Calculated properties

In-Zn-O in the amorphous phase (In:Zn at. ratio 2:1), O atom (neighbours In at 2.04 Å (which has 6 O), In at 2.05 Å (5 O), In at 2.11 Å (5 O)), pristine structure from quench run 8, 1 eV line broadening, absolute energy scale set by the measured peak of ZnO / LAK with a full core hole on r2SCAN geometries (remark: not checked against measurements; a learned potential made the glass) / peak cross-section of the O K-edge absorption (1st of 2 peaks): 0.74 Mb / peak cross-section of the O K-edge absorption (2nd of 2 peaks): 0.96 Mb
amorphous indium gallium zinc oxide with an atomic ratio of In:Ga:Zn = 3:2:1, O atom (bonded to 2 In and 1 Ga; 3.22 Å from the defect) at interstitial H (charge +1; as a hydroxyl; nearest metals Ga at 2.4 Å, Ga at 2.6 Å, Ga at 2.6 Å, In at 2.6 Å and In at 2.9 Å) / HSE06 on r2SCAN geometries (remark: such values missed their lab check; a learned potential made the glass) / quadrupole coupling C_Q of ¹⁷O: 5.16 MHz
bare Al(111), surface Al atom (bonded to 6 Al, and to 2 Co of the adsorbate; 0.7 Å above the adsorbate-free surface's top heavy atom) beside the adsorbed product of the step CCTBA → CO* + C11H10Co2O5* (CCTBA dissociates at its Co-C bond), coverage 0.91 per nm² / r2SCAN+rVV10 (remark: the product may have lower forms) / shortest bond length Al-Al: 2.82 Å / longest bond length Al-Al: 2.93 Å / shortest bond length Al-Co (to the adsorbate): 2.81 Å / longest bond length Al-Co (to the adsorbate): 2.86 Å
4H-silicon carbide, vacancy on the C sublattice neighboring substitutional vanadium on the Si site, charge-state-specific ground-state geometry / HSEsol (remark: not checked against measurements) / lowest principal value of the elastic dipole (positive if it expands the crystal) (charge -1, Fermi level at the valence band top): -15.6 eV / middle principal value of the elastic dipole (positive if it expands the crystal) (charge -1, Fermi level at the valence band top): 3.9 eV / highest principal value of the elastic dipole (positive if it expands the crystal) (charge -1, Fermi level at the valence band top): 3.9 eV
Pca2₁ HfO₂ with 12.5% Ho on cation sites, compensated by vacancies on 3.12% of O sites, 0 GPa, one Hf₂₈Ho₄O₆₂ quasirandom supercell, spatially uniform +P to −P switching, tetragonal pathway / HSE06 on r2SCAN+rVV10 geometries (remark: not checked against measurements) / switching barrier: 38.3 meV per formula unit
otherwise hydrogen-terminated Si(110) surface, band of the bend of SiH bonded to Ge and two Si (2 modes per cell) at the reacting site after the step B2H6(g) → BH3* + BH3(g) (at two bonded surface atoms (bare Ge and bare Ge)), cell area 1.3 nm² / r2SCAN+rVV10 (remark: the product may have lower forms) / harmonic wavenumber (intensity-weighted mean): 633 cm-1 / harmonic wavenumber with D in place of H: 473 cm-1
(2×1)-reconstructed Ge(100) surface with one OH/H pair on every dimer and all OH on the same side of the row, etch step (*Ge)2(*GeH)Ge(OH) + HCl(g) → (*Ge)2GeCl(OH) + *GeH2 (HCl breaking the Ge-Ge dimer bond), at the Ge initially bonded to O at 1.80 Å and to Ge at 2.44, 2.45 and 2.51 Å, breaking its 2.51 Å bond, 1.28 nm² cell / HSE06-D3(BJ)//r2SCAN+rVV10 with a ωB97M-V cluster correction (remark: not checked against measurements; a proton is already shared or passed in the adsorbed state) / adsorption energy before reaction (negative if bound): -0.68 eV
single In atom on freestanding 1H-WSe₂ monolayer with two adjacent Se vacancies in the top Se layer / RPBE on r2SCAN+rVV10 geometries (remark: the same calculation in r2SCAN+rVV10 missed its lab check) / energy relative to an adatom on the pristine sheet (at its deepest site): -1.10 eV
bare Pd(111), surface Pd atom (bonded to 9 Pd, and to C and Mo of the adsorbate; 0.1 Å above the adsorbate-free surface's top heavy atom) beside intact adsorbed Mo(CO)6, coverage 0.95 per nm² / r2SCAN+rVV10 (remark: at best metastable, as a reacted form is lower) / shortest bond length Pd-Pd: 2.71 Å / longest bond length Pd-Pd: 2.92 Å / bond length Pd-C (to the adsorbate): 2.03 Å / bond length Pd-Mo (to the adsorbate): 2.83 Å
sublimation 1/2 Al2(C5H10N)2(Me)4(s) → AlC7H16N(g) (C5H10N has SMILES [NH-]C1CCCC1), molecules packed in space group P41212, Z(primitive) = 4 / rev-vdW-DF2 (remark: this method missed its lab check on differences between like compounds; probably too high, as the crystal has no thermal expansion or disorder) / sublimation entropy at 298 K and 1 bar: 246 J/(mol K)
zinc-blende GaAs [F-43m], O on As's site next to interstitial H, charge 0, C3v symmetry, local vibrational mode: the highest of 4, mainly a stretch of Ga-H / HSE06 at r2SCAN's lattice (remark: the cell may be too small) / harmonic wavenumber (64-site cell, one k-point): 2071 cm-1
hydroxylated hexagonal La2O3(0001), with 10.0 OH per nm², O atom (in HO2; bonded to O, and to 3 La of the surface) of the adsorbed product of the step OH* + H2O2 → OOH* + H2O, coverage 0.83 per nm² / HSE06 ΔSCF on r2SCAN+rVV10 geometries (remark: not checked against measurements; one of several forms of this termination; the surface is metastable, as it has a lower form; the product may have lower forms; a little less sure, as it converged slowly) / core-level O 1s binding-energy shift (relative to O bonded to H and O in gaseous H2O2): -5.66 eV
clean (001) surface of tetragonal, β-Mo₂N-structured W₂N, ordered monolayer of the carboxylic acid C9H18O2 (R-COOH → RCOO* + ½ H2, R = octyl), molecules packed at 5.46 per nm², 1 to a cell / rev-vdW-DF2 (remark: not checked against measurements; the uncoated surface has a lower, rebuilt form) / reaction energy per molecule (from the uncoated surface and the gas, negative if favourable): -3.44 eV / reaction energy per area (from the uncoated surface and the gas, negative if favourable): -18.8 eV/nm²
zircon-type ZrSiO₄, H at an interstitial site neighboring H at an interstitial site, charge -1, spin 1/2, about C1 symmetry, nucleus: Zr with 8 O at 2.15 to 2.30 Å and 2 H at 2.29 to 2.46 Å, 3.63 Å from the atom with the most spin / hybrid DFT (HSE06) (remark: hardly checked against measurements for such a metal; this charge is never the stable one; much of the isotropic part may be the PAW potential's error; the isotropic part is numerically unsure by about 3 MHz; the orbital term is left out, and may be large; the isotropic part lacks core polarization) / principal ⁹¹Zr hyperfine value (smallest in size): 8.99 MHz / principal ⁹¹Zr hyperfine value (middle in size): 11.6 MHz / principal ⁹¹Zr hyperfine value (largest in size): 22.2 MHz
Si2CN4 [Aea2], W on Si's site / DD-RSH-CAM / distance from the W atom to its nearest neighbour, N (charge -1): 2.01 Å / displacement of the W atom from the lattice site (charge -1): 0.43 Å / distance from the W atom to its nearest neighbour, N (charge -3): 1.78 Å / displacement of the W atom from the lattice site (charge -3): 0.87 Å / distance from the W atom to its nearest neighbour, N (charge -4): 1.78 Å / displacement of the W atom from the lattice site (charge -4): 0.93 Å
cobalt aluminide (CoAl) [Pm3̄m], Br at an interstitial site, Br absorbed from Br₂ gas into its preferred site, coordinated to 4 Co and 2 Al / PBEsol on rescaled r2SCAN geometries (remark: not checked against measurements; run without spin, though r2SCAN would give the crystal moments; the small cell strains the interstitial, raising its energy) / solution energy (without zero-point energy): 9.23 eV / solution energy (with zero-point energy from r2SCAN): 9.27 eV
thermal ALD of W on W(110) using WOCl₄ followed by AlH₃(N(CH₃)₃), doses: 10 Pa for 2 s then 100 Pa for 10 s, with 5 s purges / a mean-field microkinetic model on r2SCAN+rVV10//rev-vdW-DF2 (worse than guessing on published processes) (remark: this model missed its lab check; some by-products' volatility is assumed; saturation is unsure, as dense layers rebuild the surface; no growth of W, with solid Al2O3 favoured; that may be false, as this functional puts deposition too far uphill; the outcome rests on a by-product's vapour pressure, which is very unsure) / net W growth per cycle (100 °C): 0.090 atoms/nm²
amorphous Al₂O₃ surface with OH at an areal density of 7.2 nm⁻², surface Al atom (bonded to 5 O, and to O of the adsorbate; 1.9 Å below the adsorbate-free surface's top heavy atom) beside intact adsorbed SiPh(OMe)3, coverage = 0.45/nm2 / r2SCAN on r2SCAN+rVV10 geometries (remark: one small patch, and a learned potential made the glass; the surface is metastable, as it has a lower form) / Bader charge of Al (ground state): 2.53 e / Bader charge of Al (with the core hole, counting its charge): 2.97 e
Co substituting for Si at the Σ9 (221)[1-10] symmetric tilt grain boundary in fluorite CoSi2, 2.36 solute atoms per nm² / DFT (PBEsol) (remark: a lower, rearranged form isn't counted; the functionals differ on the solute's moment) / magnetic moment of the Co solute: 0.00 μB
aluminum nitride (AlN), substitutional Zr on the Al site neighboring substitutional S on the N site, charge -1, spin 1/2, about C1 symmetry, nucleus: Al with 4 N at 1.86 to 1.96 Å, 2.68 Å from the atom with the most spin / DD-PBE0 on HSE06 geometries (remark: the ground state is unsure) / quadrupole coupling eQVzz/h of ²⁷Al: -2.59 MHz / net spin on the atom (in its Voronoi cell): 0.041 electrons
bare iridium (111) substrate, band of the umbrella of CH3 bonded to N (mixed with the antisymmetric deformation of CH3 bonded to N; 7 modes per cell) at the reacting site after the step Hf(NMe2)4 → Hf(NMe2)3* + NMe2*, cell area 1.0 nm² / r2SCAN+rVV10 (remark: such values missed their lab check in r2SCAN+rVV10; the product may have lower forms) / harmonic wavenumber of the band's lowest mode: 1399 cm-1 / harmonic wavenumber of the band's highest mode: 1448 cm-1
stibnite antimony trisulfide [Pnma], substitutional Cr on the Sb site, Wyckoff 4c, CN = 5 (S), d_avg = 2.70 Å / r2SCAN+rVV10 with HSE06 band edges (remark: a further charge may be stable; this method missed its lab check) / highest stable charge: 0.00 e
β-Si₃N₄(0001) slab terminated by 6.0 OH and 6.0 NH per square nanometer of surface, Cl atom (bonded to Ta; accepting 2 H bonds from O; one of 5 alike) of intact adsorbed TaCl5, coverage = 0.67/nm2 / r2SCAN+rVV10 (remark: the surface is metastable, as it has a lower form; a bond of the surface opens) / bond length Cl-Ta: 2.50 Å / shortest hydrogen-bond length from H to its acceptor (accepted from O): 2.06 Å / height above the adsorbate-free surface's top heavy atom: 1.8 Å
divanadium nitride (V₂N) [P3̄1m], V_N–B complex, lowest-energy N site, B coordinated to 6 V / DFT (r2SCAN) / Bader charge of B: -1.59 e / Bader volume of B: 11.1 Å³
amorphous indium gallium zinc oxide with an atomic ratio of In:Ga:Zn = 5:1:6, O atom (neighbours Zn at 2.00 Å (which has 4 O), Zn at 2.06 Å (5 O), Zn at 2.06 Å (4 O), In at 2.14 Å (5 O); 3.92 Å from the defect) at an O vacancy holding one H (charge +1; as H on metal; the missing O was bonded to 1 In and 2 Zn; nearest metals Zn at 1.9 Å, Zn at 2.0 Å, In at 2.3 Å, Zn at 2.8 Å and Zn at 3.1 Å) / LAK ΔSCF on r2SCAN geometries (remark: not checked against measurements; a learned potential made the glass; includes a lasting rearrangement of the glass; without the cell's charged background, about 0.2 eV higher per unit of positive charge) / core-level O 1s binding-energy shift (relative to its element's mean in the defect-free film): -0.54 eV
zinc-blende GaP [F-43m], Si on Ga's site next to Si on Ga's site, charge +1, spin 1/2, about C2v symmetry, nucleus: P with 1 Si at 2.27 Å and 3 Ga at 2.37 to 2.39 Å, 2.27 Å from the atom with the most spin, mean of 2 alike / DD-PBE0 on HSE06 geometries (remark: the isotropic part lacks core polarization) / isotropic ³¹P hyperfine coupling a: 245 MHz / axial ³¹P hyperfine coupling b (A∥ = a + 2b): 13.7 MHz
Si3≡C• + SH near the polar-face SiO₂/4H-SiC interface, 1.0 Å inside 4H-SiC from interface 2, SiO₂/4H-SiC on the (0001̄) C face / hybrid DFT (HSE06) (remark: one site in one model; the site was built around H, so may be tight; a lower structure may be missing; its depth differs with its charge; not checked against measurements) / binding energy (positive if bound) relative to a free SH radical (charge 0 before and after): 0.96 eV / binding energy (positive if bound) relative to a free SH radical (Fermi level at mid-gap of 4H-SiC): 0.96 eV / binding energy (positive if bound) relative to a free SH radical (Fermi level at the CBM of 4H-SiC): -0.41 eV
reaction CF* → C* + F* on Ru(0001) precovered with 3.9 CN per nm², surface cell area 1.02 nm² / harmonic transition-state theory on r2SCAN+rVV10//rev-vdW-DF2 (remark: the same calculation in rev-vdW-DF2 missed its lab check on clean surfaces' barriers) / log10 of the forward rate constant in s⁻¹ (200 °C): 0.7 / log10 of the forward rate constant in s⁻¹ (300 °C): 2.8 / log10 of the forward rate constant in s⁻¹ (400 °C): 4.3 / log10 of the backward rate constant in s⁻¹ (300 °C, per site at unit coverages): 2.6
In-Ga-O in the amorphous phase (In:Ga at. ratio 2:1), O atom (bonded to 1 In and 2 Ga at 1.84 to 2.10 Å), undefected host, quenched structure no. 3 / DFT (r2SCAN) (remark: such values missed their lab check; a learned potential made the glass) / quadrupole coupling C_Q of ¹⁷O: 4.62 MHz / field-gradient asymmetry η: 0.28
gallium nitride (GaN), substitutional O on the N site neighboring substitutional Mn on the Ga site, charge-state-specific ground-state geometry / hybrid DFT (HSE06) (remark: not checked against measurements) / change in formation energy at a hydrostatic volume change of -1.5% (charge 0): 74 meV / change in formation energy at a hydrostatic volume change of +1.5% (charge 0): -74 meV / change in formation energy at -2% biaxial strain in the (001) plane (charge 0): 149 meV / change in formation energy at +2% biaxial strain in the (001) plane (charge 0): -185 meV / change in formation energy at -1% strain under uniaxial stress along [100] in the most favourable orientation (charge 0): 22 meV / change in formation energy at +1% strain under uniaxial stress along [100] in the most favourable orientation (charge 0): -33 meV
[Sr(C₃H₂O₄)(H₂O)₇] dissolved in water, square antiprismatic, singlet, ligand bound by 1 carboxyl O; ligand, in any protonation state: malonate / ωB97M-V/SMD//B3LYP-D4 with no outer waters / HOMO energy: -9.622 eV / LUMO energy (may be a diffuse state): 0.386 eV / continuum solvation energy: -344.7 kJ/mol / dipole moment: 32.17 D
In-Zn-O in the amorphous phase (In:Zn at. ratio 1:5), Zn atom (bonded to 4 O; 3.49 Å from the defect) at an O vacancy (charge 0; the missing O was bonded to 1 In and 3 Zn; nearest metals Zn at 1.5 Å, Zn at 2.0 Å, Zn at 2.4 Å, In at 2.5 Å and Zn at 3.1 Å) / HSE06 on r2SCAN geometries (remark: such values missed their lab check; a learned potential made the glass; the sign means little, as η is near 1) / quadrupole coupling C_Q of ⁶⁷Zn: -17.1 MHz